Cr3Fe in Pm-3n, #223 | PBEsol (remark: doubtful) | ρ: 8.071 g cm⁻³ | nearest-neighbor distance averaged over all atoms: 2.282 angstrom | cell length a: 4.434 angstrom | mean distance between the iron site and the 12 closest atoms: 2.479 angstrom
ZrNbGa in I4/mmm, #139 | LDA (remark: doubtful: it includes the strain energy of another functional's geometry) | ΔH_f: -0.47 eV atom⁻¹
Pb6SnO8 in Fm-3m, #225 | SevenNet-0 (machine-learned potential) | volume per atom: 18.6 Å^3/atom
Rh3Ga in Fm-3m | r2SCAN | ΔH_f: -0.20 eV atom⁻¹
PbZrO3 in P21/m, -2.4% uniaxial strain along [010] | PET-OMAD-S (machine-learned potential) | E_strained − E_unstrained: 3.527 meV atom⁻¹ | uniaxial normal stress (compression negative): -3.542 GPa
Hf3TiFe8 in R3m, #160, +0.75% biaxial strain parallel to (10-10) | PET-OMat-S (machine-learned potential) | E_strained − E_unstrained: 1.057 meV atom⁻¹ | mean in-plane stress (negative in compression): 1.671 GPa
SrMgZn2In2 in P-3m1 | r2SCAN | near-Fermi-level density of states (DOS, window half-width ≈ 0.2 eV): 0.357 states/eV per atom
Au2SbSe in R-3m, #166 | MS-B86bl | near-Fermi-level density of states (DOS, window half-width ≈ 0.2 eV): 0.431 states/eV per atom | average Fermi velocity: 8.518 10⁵ m/s